## intermetallic NaYBi (I4/mmm), -4.5% biaxial strain in the (001) plane
MACE-MPA-0 (machine-learned potential) results
V/N: 27 Å3/atom

## Sn3Pb3C4Ge2 (P3m1), at 4.5 GPa
DFT-PBE results
electronic DOS in a window of about ±0.4 eV centered on the Fermi energy: 0.197 states/eV per atom

## CdZn3S4 (P3m1)
MACE-MPA-0 (machine-learned potential) results
V/N: 22 Å3/atom

## CdSiN2 (R3m)
DFT-PBE results
remark: doubtful: it includes the strain energy of another functional's geometry
formation energy: -0.1 eV atom⁻¹

## gallium aluminum antimonide (Ga2AlSb3) (C2/m), -1% biaxial strain in the (001) plane
DFT (r2SCAN) results
electronic DOS in a window of about ±0.2 eV centered on the Fermi energy: 0.336 states/eV per atom
strain energy Es: 2.108 meV/atom
mean in-plane stress (negative in compression): -1.278 GPa

## Sc3InN4 (P4/mmm)
DFT (LDA) results
calculated smallest direct gap: 0.220 eV

## cinnabar cadmium telluride, on the lattice of HgTe
DFT-PBEsol results
isotropic shear modulus μ (Hill approximation): 17.41 GPa
E_VRH: 44.78 GPa
elastic stiffness coefficient c11: 51.78 GPa
elastic stiffness coefficient c12: 17.04 GPa
elastic stiffness coefficient c13: 29.53 GPa
elastic stiffness coefficient c33: 66.76 GPa
experimental value: unstrained CdTe (F-43m): shear modulus = 13.9 GPa (polycrystal), Young's modulus = 38 GPa (polycrystal, 298 K)

## SnGeO4 (Cmmm), +2% uniaxial strain along [001]
DFT-PBE results
calculated band gap Eg: 0.5 eV

## intermetallic FePd2PtNi4 (P4mm)
MACE-MPA-0 (machine-learned potential) results
lowest optical-branch frequency at the BZ center (negative for an imaginary mode): 100.9 cm⁻¹

## ThTe2I2, two-dimensional (2D) nanosheet
DFT-PBEsol results
E_vac − E_CBM: 4.1 eV

## WTa3O8 (Cm), at 6 GPa
DFT-PBEsol results
electronic DOS in a window of about ±0.4 eV centered on the Fermi energy: 0.234 states/eV per atom

## SnZnSi2O6 (C2/c), +2.25% biaxial strain in the (100) plane
DFT-PBEsol results
effective mass of electrons: 1.01 m_e

## indium gallium aluminum antimonide (InGa4AlSb6) (R3)
r²SCAN+D4 results
formation energy: -0.2 eV atom⁻¹

## indium(III) iodide, two-dimensional (2D) nanosheet
DFT (r2SCAN) results
E_vac − E_CBM: 4.5 eV

## ZrPtS2Se2, two-dimensional (2D) nanosheet
DFT (LDA) results
effective mass of electrons: 0.41 m_e

## SrTi2ZrO6 (P4/mmm)
DFT-PBE results
electronic DOS in a window of about ±0.2 eV centered on the Fermi energy: 0.484 states/eV per atom